DFT results

With r2SCAN-D4//ωB97X-D3(BJ), we obtain for the gas-phase ion-pair formation e⁻ + IrF(CO)2 → Ir(CO)2⁺ + F⁻ + e⁻ (remark: not checked against measurements; a ground state's spin is unsure) a thermodynamic threshold energy at 0 K of 10.21 eV.

With RPBE, we obtain for In on Zr's site in rock-salt ZrN [Fm-3m] (remark: not checked against measurements) a relaxation volume of 2.6 Å^3, a dE_f/dε for biaxial strain in the (001) plane, tension positive of -60 meV/% and a strain coefficient of the formation energy for uniaxial stress along [100], tension positive of -25 meV/%.

With PBE0-D3(BJ)//ωB97X-D3(BJ), we obtain for the O-loss channel forming As(OH)⁻ in DEA to gaseous AsO(OH) (remark: not checked against measurements) a thermodynamic threshold energy at 0 K of 4.64 eV.

Calculations on the reaction O-H* + Si2H6 → O-SiH3* + SiH4 (first ligand exchange) on α-cristobalite SiO2(101) with 4.9 single silanols per nm² (1.63 nm² cell) with ωB97M-V//r2SCAN+rVV10 (remark: not checked against measurements) yield an adsorption energy before reaction (negative if bound) of -0.39 eV, a reaction energy ΔE, separated reactants → separated products of -1.11 eV, a reaction energy to the adsorbed product state, referenced to the separated reactants, before desorption of -1.38 eV and an energy cost of desorbing the gaseous product from the surface of 0.26 eV.

Calculations on gaseous InMe(OSiH3) (name: methyl(siloxo)indium) with ωB97M-V//ωB97X-D3(BJ) (remark: not checked against measurements) yield a first vertical ionization energy of 7.87 eV, an adiabatic ionization potential of 6.73 eV, a vertical electron affinity EA_v of 1.62 eV, an adiabatic electron affinity (EA_a) of 2.05 eV and a vertical electron detachment energy of the anion of 2.37 eV.

With B2GP-PLYP-D3(BJ)//ωB97X-D3(BJ), we obtain for the gas-phase dissociative electron attachment e⁻ + RhCp(CO)(OH2) → RhCp(OH2)⁻ (as loosely held pieces) + CO (remark: not checked against measurements) a thermodynamic threshold energy at 0 K of 2.08 eV.

Calculations on W [Im-3m] (in tension along [100], other stresses relaxed) with RPBE (remark: not checked against measurements) yield an engineering tensile strain at peak stress of 15 %.

With transition-state theory with Eckart tunneling on PW6B95-D3(BJ)//ωB97X-D3(BJ), we obtain for the gas-phase protolysis MoH2Cp2 + HI → MoHCp2I + H2 (remark: the same calculation in ωB97M-V missed its lab check on rates) a log10(k_∞/cm³ molecule⁻¹ s⁻¹) at 100 °C of -21.5, a log10(k_∞/cm³ molecule⁻¹ s⁻¹) at 200 °C of -19.7, a log10(k_∞/cm³ molecule⁻¹ s⁻¹) at 300 °C of -18.5 and a log10(k_∞/cm³ molecule⁻¹ s⁻¹) at 400 °C of -17.6.

Calculations on the reaction Ru(C2H5)Cp(CO)2* + O* → Ru(C2H4)Cp(CO)2* + OH* on Ru(0001) precovered with 5.0 O per nm² (simulation cell of 1.59 nm² in the surface plane) with rev-vdW-DF2 yield a C–H distance in the transition state, breaking bond of 1.45 Å, a d_TS(H-O), forming bond of 1.21 Å, an absolute value of the transition-state imaginary frequency, frozen slab of 1317 cm^-1, a net QTAIM charge on the adsorbate in the transition state of -1.33 e and a ΔZPE‡ (forward) of -0.18 eV.

With transition-state theory on optB88-vdW//r2SCAN+rVV10, we obtain for bis(tert-butylimido)bis(dimethylamido)molybdenum adsorbed on a full inhibitor layer of 3-hexyne (bound by hexyne → C6H9* + ½ H2; 2.8 per nm²), less one molecule per cell, on clean (100)-oriented TiN surface (lateral cell area 1.78 nm², under 10 Pa of gas) (remark: not checked against measurements; with estimated vibrations) a log10 of the equilibrium fractional coverage of the molecular (non-dissociated) precursor state at 250 °C, ignoring its reactions of -4.0.

Calculations on an O atom (bonded to 1 In, 1 Ga and 1 Zn at 1.81 to 2.07 Å) in amorphous In-Ga-Zn-O (In:Ga:Zn = 2:2:1) (pristine, quenched model 4) with HSE06 on r2SCAN geometries (remark: such values missed their lab check; a learned potential made the glass) yield a C_Q (e²qQ/h) of ¹⁷O of -5.20 MHz.

Calculations on the reaction H2S(g) → SH* + H* (dissociative adsorption; SH goes to the In atom and H to the P atom) at two bonded surface atoms (bare In and bare P) on clean (110) InP (periodic cell with a 1.47 nm² cross section) with RPBE//r2SCAN+rVV10 (remark: r2SCAN+rVV10 missed its lab check on barriers) yield a ΔE‡ relative to the adsorbed reactants of 0.78 eV, a relative energy of the TS (separated reactants = 0) of 0.46 eV and a ΔE‡_rev of 1.06 eV.

With r²SCAN, we obtain for H_i in amorphous InGaZnO4 generated with a cooling rate of 3 K/ps (charge -1, H coordinated by Ga at 1.72 Å and Zn at 1.78 Å, nearest-neighbour O of H at 2.40 Å) (remark: a learned potential made the glass; this method's wavenumbers just missed their lab check) a highest H vibrational frequency in the harmonic approximation of 1595 cm^-1 and a Bader charge on H of -0.49 e.

With r²SCAN, we obtain for the Sn–H complex (Sn(Zn)–H(i)) in wurtzite zinc(II) oxide (charge state +1) (remark: such values missed their lab check) an initial-state O 1s BE shift vs. pristine bulk (one atom, 0.9 Å from defect center) of 1.18 eV, a mean initial-state O 1s binding energy shift of 3 atoms at 3.3 Å from the defect centre, relative to the pristine crystal of 0.28 eV, an initial-state ΔE_B(O 1s), defective minus perfect crystal, for a single atom 3.4 Å from the defect centre (lower signed value of 2 site types there) of 0.72 eV, an average initial-state O 1s core-level shift (CLS, binding-energy scale) from pristine bulk for 2 atoms in the shell 3.4 Å from the defect center, higher in value of the shell's 2 environments of 0.78 eV and an initial-state O 1s BE shift vs. pristine bulk (one atom, 4.5 Å from defect center) of 0.33 eV.

With r²SCAN, we obtain for HfO2:Co (Pca2₁, 9.38% cation-site substitution, 4.69% of O sites vacant for charge balance) (fully relaxed, single Hf29Co3O61 SQS) (remark: not checked against measurements) a ⟨ε_∞⟩ of 4.68.

With transition-state theory on ωB97M-V//r2SCAN+rVV10, we obtain for tetrakis(dimethylamido)hafnium adsorbed on a full inhibitor layer of methoxytrimethylsilane (bound by SiMe3(OMe) + H* → SiC3H9* + CH4O; 2.5 per nm²), less one molecule per cell, on a-HfO2 with a surface OH coverage of 6.7 per nm² (lateral cell area 1.19 nm², under 10 Pa of gas) (remark: not checked against measurements; one patch of a glass that a learned potential made; with estimated vibrations) a log10 of the equilibrium fractional coverage of the molecular (non-dissociated) precursor state at 250 °C, ignoring its reactions of -5.2.

With ωB97M(2) with measured sublimation enthalpies and rev-vdW-DF2's formation energy of the solid, we obtain for the reaction Ru(C6H6)(chd)(g) + 2 SiHCl3(g) → RuSi(s) + 2 C6H6(g) + SiCl4(g) + H2(g) + 2 HCl(g) (chd: 1,3-cyclohexadiene) (remark: the same calculation in ωB97M-V missed its lab check) a change in enthalpy on reaction, ΔH, at 298 K of -0.22 eV.

Calculations on an O atom (bonded to 4 In; 3.84 Å from the defect) at interstitial H (charge +1; as a hydroxyl; nearest metals Zn at 2.3 Å, In at 2.6 Å, Ga at 2.7 Å, In at 2.7 Å and In at 2.9 Å) in amorphous In-Ga-Zn-O (In:Ga:Zn = 4:1:1) with r²SCAN (remark: not checked against measurements; a learned potential made the glass; includes a lasting rearrangement of the glass; without the cell's charged background, about 0.2 eV higher per unit of positive charge; with the core hole its sign may differ) yield an O 1s binding energy shift in the initial-state approximation, relative to the O mean in the pristine film of 0.41 eV and an O 1s binding energy shift without final-state effects, relative to the same atom in the absence of the defect of 0.23 eV.

Calculations on cyclo[CCHCHCHCH] adsorbed on Si-terminated CoSi2(111) precovered with 16.1 Si per nm² (1.12 nm² cell) with RPBE//rev-vdW-DF2 (remark: the same calculation in rev-vdW-DF2 missed its lab check on clean surfaces) yield a formation energy referenced to gas-phase CH4 and H2 of 7.13 eV and an E_ads − E_ads(clean surface), positive if weaker of 0.06 eV.

Calculations on a stack of MoS2, WS2 and WS2 (bottom to top) in AbA BaB CbC stacking (anion positions in capital letters, lowest plane first, strained to remove the lattice mismatch) with r2SCAN+rVV10 (remark: not checked against measurements) yield a lattice constant of 3.173 Å, an equi-biaxial in-plane strain ε_∥ in MoS2 of 0.05 %, an equi-biaxial in-plane strain ε_∥ in WS2 of -0.02 %, an interlayer binding energy per interface of 22.12 meV/Å², a potential step (top vacuum minus bottom vacuum) of 85.4 mV and an OOP 2D polarization (positive when pointing up) of 0.756 pC/m.

Calculations on an O vacancy with added 2 H near the interface of amorphous HfO2 on amorphous InGaZn4O7 (1.8 Å into the amorphous InGaZn4O7 from interface 1) with HSE (remark: one site in one model; one charge is only metastable; the glass itself may hold the carrier; the passivant doesn't stay bonded at the defect; its depth differs with its charge; this method missed its lab check) yield an ε(+4/+2) − E_VBM, a-InGaZn4O7 of 2.88 eV.

With HSE06 on r2SCAN geometries, we obtain for an O atom (neighbours Zn at 1.95 Å (which has 4 O), In at 2.15 Å (6 O), In at 2.22 Å (4 O), In at 2.23 Å (6 O); 3.39 Å from the defect) at an O vacancy (charge +1; the missing O was bonded to 4 In; nearest metals In at 2.0 Å, In at 2.3 Å, In at 2.4 Å, In at 2.8 Å and Zn at 3.7 Å) in amorphous In-Zn-O with In:Zn = 2:1 (remark: a learned potential made the glass; the structure isn't a minimum in HSE06; it may ionize in a larger cell; this form is never the stable one in HSE06) a spin-up minus spin-down s-electron count in the atomic PAW sphere of 0.004 electrons and a p spin population ρ_p inside the atom's PAW sphere of 0.037 electrons.

Calculations on the C–O complex (C(Al)–O(i)) in α-aluminum oxide [R-3c] (charge 0, spin 1/2, about C1 symmetry, nucleus: O with 1 C at 1.32 Å and 2 Al at 1.93 to 1.98 Å, 3.45 Å from the atom with the most spin) with PBEsol on HSE06 geometries (remark: this charge is never the stable one) yield an isotropic hyperfine parameter a for ¹⁷O of -6.34 MHz, an anisotropic ¹⁷O hyperfine coupling constant b (A∥ = a + 2b) of -7.73 MHz and a spin-up minus spin-down electron count in the atom's Voronoi cell of 0.041 electrons.

Calculations on the dissociation of SiH2N(CH3)2* into SiHN(CH3)2* and H* on Si-terminated hexagonal MoSi2(10-11) with harmonic transition-state theory on optB88-vdW//rev-vdW-DF2 (remark: the same calculation in rev-vdW-DF2 missed its lab check on barriers; the surface itself rearranges) yield a log10 k_f(200 °C) in s⁻¹ of 13.0, a log10 k_f(300 °C) in s⁻¹ of 13.1, a log10 k_f(400 °C) in s⁻¹ of 13.1 and a lg(k_rev/s⁻¹) at 300 °C, site-normalised, unit coverages of 8.7.